First-principles data

bare (010) surface of NiSi (space group Pnma, b < a and b < c), surface Ni atom (bonded to 3 Si, and to Si of the adsorbate; 0.1 Å below the adsorbate-free surface's top heavy atom) beside intact adsorbed SiH2, surface concentration Γ = 0.89 nm⁻² by r²SCAN ΔSCF on r²SCAN+rVV10 geometries (remark: its lab check passed, but had no case like this; the thin slab distorts; the surface is metastable, as it has a lower form; at best metastable, as a reacted form is lower; a bond of the surface opens) -> core-level Ni 2p3/2 binding-energy shift (relative to the substrate's own line) -0.68 eV, initial-state part of the Ni 2p3/2 shift (relative to the substrate's own line) -0.72 eV, final-state (screening) part of the Ni 2p3/2 shift (relative to the substrate's own line) 0.04 eV